Simulation summary

Calculations on Aurivillius-phase BaBi2Nb2O9 with DFT-r2SCAN (remark: or more) yield a m*_e along the heaviest axis of 50 mₑ and an effective hole mass m_h* along the direction of largest mass of 50 mₑ. Calculations on ClHfN (space group #166) with r²SCAN+D4 (remark: or more) yield a m*_e along the heaviest axis of 50 mₑ.